DFT results

* copper ditelluride in Pnnm: r2SCAN+rVV10 copper electric field gradient (V_zz) -0.89 ×10²¹ V/m², EFG asymmetry parameter η at the Cu site 0.27, abs(C_Q) for Cu 4.74 MHz, highest Cu NQR frequency 2.40 MHz, tellurium electric field gradient (V_zz) 45.5 ×10²¹ V/m², EFG asymmetry parameter η at the Te site 0.25
* Ag14Sn2Se9 in P-1: r²SCAN tin electric field gradient (V_zz) -9.88 ×10²¹ V/m², EFG asymmetry parameter η at the Sn site 0.76
* Ca3Pt7Zn2 in R-3m: r²SCAN zinc electric field gradient (V_zz) -8.16 ×10²¹ V/m², EFG asymmetry parameter η at the Zn site 0.00, abs(C_Q) for Zn 24.1 MHz, highest Zn NQR frequency 7.22 MHz
* Ba2P7Cl in P21/m: r2SCAN+rVV10 chlorine electric field gradient (V_zz) 1.63 ×10²¹ V/m², EFG asymmetry parameter η at the Cl site 0.47, abs(C_Q) for Cl 3.23 MHz, highest Cl NQR frequency 1.67 MHz
* YScPTe in R3m: r²SCAN phosphorus electric field gradient (V_zz) 0.05 ×10²¹ V/m², EFG asymmetry parameter η at the P site 0.00, tellurium electric field gradient (V_zz) 5.04 ×10²¹ V/m², EFG asymmetry parameter η at the Te site 0.00
* Cs2TeS4 in C2/m: r2SCAN+rVV10 sulfur electric field gradient (V_zz) 22.9 ×10²¹ V/m², EFG asymmetry parameter η at the S site 0.69, abs(C_Q) for S 38.4 MHz, highest S NQR frequency 20.7 MHz
* lanthanum dicyanamide in Cmcm: r²SCAN lanthanum electric field gradient (V_zz) -10.8 ×10²¹ V/m², EFG asymmetry parameter η at the La site 0.28, abs(C_Q) for La 53.8 MHz, highest La NQR frequency 11.4 MHz
* (SCl3)(ICl4) in P21/c: r2SCAN+rVV10 sulfur electric field gradient (V_zz) -14.8 ×10²¹ V/m², EFG asymmetry parameter η at the S site 0.08, abs(C_Q) for S 24.9 MHz, highest S NQR frequency 12.5 MHz, iodine electric field gradient (V_zz) -176 ×10²¹ V/m², EFG asymmetry parameter η at the I site 0.03
* Sr2Au3In6 in P-62m: r²SCAN strontium electric field gradient (V_zz) -0.91 ×10²¹ V/m², EFG asymmetry parameter η at the Sr site 0.00, abs(C_Q) for Sr 6.71 MHz, highest Sr NQR frequency 1.12 MHz
* FrNa2PS4 in I-42m: r2SCAN+rVV10 francium electric field gradient (V_zz) -7.96 ×10²¹ V/m², EFG asymmetry parameter η at the Fr site 0.00, sodium electric field gradient (V_zz) 1.05 ×10²¹ V/m², EFG asymmetry parameter η at the Na site 0.00, abs(C_Q) for Na 2.64 MHz, highest Na NQR frequency 1.32 MHz
* Pd3Au2Sn2 in R-3m: r²SCAN tin electric field gradient (V_zz) 15.4 ×10²¹ V/m², EFG asymmetry parameter η at the Sn site 0.00
* YRuGa3 in Pm-3m: r²SCAN yttrium electric field gradient (V_zz) 8.57 ×10²¹ V/m², EFG asymmetry parameter η at the Y site 0.00, ruthenium electric field gradient (V_zz) 2.90 ×10²¹ V/m², EFG asymmetry parameter η at the Ru site 0.00, abs(C_Q) for Ru 32.2 MHz, highest Ru NQR frequency 9.67 MHz